a substrate-free HfO2 film with a thickness of 6 cation layers, cut parallel to the (100) plane of the polar Pca21 crystal (polar axis [001], bare (1×2) slab, 2 La on Hf sites and 1 oxygen vacancy per 51 Å², dopants in the topmost cation layer) was studied in PBEsol on r²SCAN+rVV10 geometries (remark: the same calculation in r2SCAN+rVV10 missed its lab check; the doped film is only metastable; the doped film is only metastable with the dopants in the middle), where its segregation energy from the film's middle (negative if favorable) equals -1.385 eV per La.